antipolar orthorhombic (Pbca) Hf0.5Zr0.5O2 with Al on 6.25% of the cation sites and compensating vacancies on 1.56% of the O sites, clamped to the polar phase's (001) plane at +1% biaxial strain, in its own lowest orientation, one quasi-random Hf15Zr15Al2O63 cell
functional: r2SCAN+rVV10
effective coordination number (ECN) of O: 3.3
average first-shell bond length of O: 2.123 Å

tetragonal (P42/nmc) ZrO2 with Mg on 6.25% of the cation sites and Ta on 12.5% of the cation sites, stress-free, one quasi-random Zr26Ta4Mg2O64 cell
functional: r2SCAN+rVV10
effective coordination number (ECN) of O: 3.1
average first-shell bond length of O: 2.119 Å

Hf0.75Zr0.25O2 (Pca2₁) doped with Ti at 6.25% of the cation sublattice, stress-free, one quasi-random Hf23Zr7Ti2O64 cell
functional: r2SCAN+rVV10
effective coordination number (ECN) of O: 3.4
average first-shell bond length of O: 2.123 Å

antipolar orthorhombic (Pbca) HfO2 co-doped with 9.38 cat.% Y and 9.38 cat.% V, stress-free, one quasi-random Hf26Y3V3O64 cell
functional: r2SCAN+rVV10
effective coordination number (ECN) of O: 3.3
average first-shell bond length of O: 2.102 Å

P42/nmc tetragonal Hf0.75Zr0.25O2, Sc on 12.5% of cation sites, compensating O vacancies on 3.12% of O sites, stress-free, one quasi-random Hf21Zr7Sc4O62 cell
functional: r2SCAN+rVV10
effective coordination number (ECN) of O: 3.5
average first-shell bond length of O: 2.147 Å